Simulation summary

Compound, Symmetry, Case, Functional, Remark, Result
tetragonal CaIn2Bi intermetallic, #123, -, sX-LDA, -, density of states N(E) averaged over approximately E_F ± 0.2 eV 0.419 states/eV per atom
tetragonal FeRh4ZnCd2 intermetallic, #123, keeping the FeRh4ZnIn2 lattice, HSE06, -, density of states N(E) averaged over approximately E_F ± 0.2 eV 0.344 states/eV per atom; electron spin polarization in an energy window around E_F -44.88 %; maximum atom-resolved spin moment 3.745 μ_B
cubic ScCu4Cd intermetallic, #216, -, LDA, -, density of states N(E) averaged over approximately E_F ± 0.2 eV 0.498 states/eV per atom
rhombohedral niobium vanadium carbide (NbV2C2), #166, -, LDA, -, density of states N(E) averaged over approximately E_F ± 0.2 eV 0.535 states/eV per atom
monoclinic tantalum cadmium iodide (TaCdI4), #12, -, r2SCAN+D3(BJ), "doubtful: a missing or small moment may come from starting with too little spin, or none", density of states N(E) averaged over approximately E_F ± 0.2 eV 0.621 states/eV per atom
trigonal tin tantalum molybdenum sulfide (SnTaMoS6), #156, external pressure of 1.5 GPa, M06-SX, -, density of states N(E) averaged over approximately E_F ± 0.2 eV 0.177 states/eV per atom
monoclinic TiPtAg2 intermetallic, #11, -, HSE06, -, density of states N(E) averaged over approximately E_F ± 0.2 eV 0.333 states/eV per atom
orthorhombic Pt5Ag3 intermetallic, #38, +1% isotropic strain within the (001) plane, PBEsol, -, density of states N(E) averaged over approximately E_F ± 0.2 eV 0.815 states/eV per atom; ΔE vs. the undeformed cell 3.244 meV atom⁻¹; half-trace of the in-plane stress tensor (compression negative) 3.277 GPa
tetragonal TiV5Mo2 intermetallic, #139, -, r2SCAN+rVV10, -, density of states N(E) averaged over approximately E_F ± 0.2 eV 1.488 states/eV per atom
tetragonal AuCd4 intermetallic, #87, -, r2SCAN+SOC, -, density of states N(E) averaged over approximately E_F ± 0.2 eV 0.347 states/eV per atom
orthorhombic WPt2Co intermetallic, #63, keeping the WRh2Co lattice, HSE06, -, density of states N(E) averaged over approximately E_F ± 0.2 eV 0.450 states/eV per atom; electron spin polarization in an energy window around E_F -12.48 %; maximum atom-resolved spin moment 2.136 μ_B
hexagonal MgLi5 intermetallic, #189, -, LDA, -, density of states N(E) averaged over approximately E_F ± 0.2 eV 0.456 states/eV per atom
TaHf2Se6, C2/m, -, LDA, -, density of states N(E) averaged over approximately E_F ± 0.2 eV 0.331 states/eV per atom
orthorhombic Nb2WMo4 intermetallic, #42, under uniaxial strain of +3.6% in the [010] direction, PBEsol, -, "density of states N(E) averaged over approximately E_F ± 0.2 eV 0.556 states/eV per atom; ΔE vs. the undeformed cell 15.11 meV atom⁻¹; σ (uniaxial, tension positive) 8.424 GPa"
Ti5Pd2, I4/mmm, -, PBEsol, -, density of states N(E) averaged over approximately E_F ± 0.2 eV 1.153 states/eV per atom
Cu, Im-3m, -, HSE06, -, density of states N(E) averaged over approximately E_F ± 0.2 eV 0.245 states/eV per atom; Fermi-surface average of v_F 14.03 10⁵ m/s; structural energy difference ΔE relative to the fcc phase 46.37 meV atom⁻¹
tetragonal Sc4CAs2, #139, -, r2SCAN, -, density of states N(E) averaged over approximately E_F ± 0.2 eV 0.816 states/eV per atom; arithmetic mean of the Voigt and Reuss shear moduli 56.47 GPa; isotropic Young's modulus in the Voigt–Reuss–Hill (VRH) scheme 141.9 GPa; single-crystal elastic constant C11 207.2 GPa; single-crystal elastic constant C12 19.55 GPa; single-crystal elastic constant C13 50.82 GPa
tetragonal cobalt platinum palladium silicide (CoPtPdSi3), #99, external pressure of 15 GPa, LDA, -, density of states N(E) averaged over approximately E_F ± 0.2 eV 0.471 states/eV per atom
trigonal NbTi2S2Se4, #156, -, r2SCAN+rVV10, -, density of states N(E) averaged over approximately E_F ± 0.2 eV 0.398 states/eV per atom
VSnPtSe6, P3m1, -, r2SCAN+rVV10, -, density of states N(E) averaged over approximately E_F ± 0.2 eV 0.333 states/eV per atom; electron spin polarization in an energy window around E_F 74.02 %; maximum atom-resolved spin moment 1.689 μ_B
tetragonal W2Ta3Ni intermetallic, #123, "+6.75% shear, axes [001] and [100]", HSE06, -, density of states N(E) averaged over approximately E_F ± 0.2 eV 0.692 states/eV per atom; ΔE vs. the undeformed cell 16.78 meV atom⁻¹; shearing stress (τ) 4.980 GPa
orthorhombic CaYAg2Ga4 intermetallic, #38, under uniaxial strain of -4.5% in the [100] direction, OFR2, -, density of states N(E) averaged over approximately E_F ± 0.2 eV 0.297 states/eV per atom
cubic tin, #225, -, LDA, -, density of states N(E) averaged over approximately E_F ± 0.2 eV 0.505 states/eV per atom; Fermi-surface average of v_F 15.71 10⁵ m/s
Ta6Bi2P, P-62m, -, SCAN+rVV10, -, density of states N(E) averaged over approximately E_F ± 0.2 eV 0.514 states/eV per atom